formula	case	theory	remark	result
V_O near the a-HfO2/a-InGa3Zn2O8 interface	2.6 Å into the amorphous InGa3Zn2O8 from interface 2, total charge 0, reaction: the O vacancy + H2 → 2 H on its cations	r²SCAN+rVV10	one path at one site in one model; the H2 is bound to the site; not checked against measurements	ΔE_IS vs. neutral site + H2(g) 0.87 eV; transition-state energy relative to the isolated neutral site and gas-phase H2 1.26 eV; final-state energy, E_FS, with the bare neutral site and H2 in the gas phase as the energy zero 0.09 eV
an O vacancy near the interface of SiO2 on the polar faces of 4H-SiC	0.4 Å into the amorphous SiO2 from interface 2, the C face, (000-1), of 4H-SiC against SiO2, total charge 0, reaction: Si-C + H2 → Si-H + H-C	HSE06	one path at one site in one model; not checked against measurements	ΔE_IS vs. neutral site + H2(g) 0.72 eV; transition-state energy relative to the isolated neutral site and gas-phase H2 1.58 eV; final-state energy, E_FS, with the bare neutral site and H2 in the gas phase as the energy zero -1.19 eV
O vacancy near an interface of the HfO2/SiO2/Si(001) stack	2.1 Å into the amorphous SiO2 from interface 3, the second interface of SiO2 with HfO2, total charge 0, reaction: Si-Si + H2 → Si-H + H-Si	RPBE	one path at one site in one model; not checked against measurements	ΔE_IS vs. neutral site + H2(g) 0.10 eV; transition-state energy relative to the isolated neutral site and gas-phase H2 1.75 eV; final-state energy, E_FS, with the bare neutral site and H2 in the gas phase as the energy zero -1.30 eV
a regular Hf-O bond near the interface of orthorhombic Hf0.5Zr0.5O2(100) on amorphous SiO2	0.2 Å into the orthorhombic Hf0.5Zr0.5O2 from interface 1, total charge 0, reaction: Hf-O + H2 → Hf-H + H-O	HSE06	one path at one site in one model; not checked against measurements	ΔE_IS vs. neutral site + H2(g) -0.02 eV; transition-state energy relative to the isolated neutral site and gas-phase H2 2.26 eV; final-state energy, E_FS, with the bare neutral site and H2 in the gas phase as the energy zero 0.38 eV
V_O near the a-Al2O3/a-InGaZnO4 interface	0.4 Å into the amorphous Al2O3 from interface 2, total charge 0, reaction: the O vacancy + H2 → 2 H on its cations	RPBE	one path at one site in one model; the H2 is bound to the site; the start is hardly a minimum; not checked against measurements	ΔE_IS vs. neutral site + H2(g) 1.87 eV
V_O near the a-Al2O3/a-InGa3Zn2O8 interface	0.7 Å into the amorphous Al2O3 from interface 1, total charge 0, reaction: the O vacancy + H2 → 2 H on its cations	r²SCAN+rVV10	one path at one site in one model; the reactants have a lower arrangement; not checked against measurements	ΔE_IS vs. neutral site + H2(g) 0.88 eV
a regular Hf-O bond near the interface of amorphous HfO2 on amorphous InGaZnO4	2.4 Å into the amorphous HfO2 from interface 1, total charge 0, reaction: among the atoms of Hf-O + H2, a step that breaks O-H, Hf-H, Hf-O, Hf-H, Hf-O, Hf-O, Hf-O and Hf-O and forms Zn-O, O-Hf, O-H, Hf-O, Hf-O, Hf-O and O-H	r²SCAN+rVV10	one path at one site in one model; an end point may not be fully relaxed; not checked against measurements	ΔE_IS vs. neutral site + H2(g) 1.22 eV
near-interface regular In–O bond, a-HfO2 on a-In3GaZn2O8	2.3 Å into the amorphous In3GaZn2O8 from interface 1, total charge 0, reaction: In-O + H2 → In-H + H-O	HISS	one path at one site in one model; the bonds that change differ from those named; not checked against measurements	ΔE_IS vs. neutral site + H2(g) 0.46 eV; transition-state energy relative to the isolated neutral site and gas-phase H2 1.59 eV; final-state energy, E_FS, with the bare neutral site and H2 in the gas phase as the energy zero 1.19 eV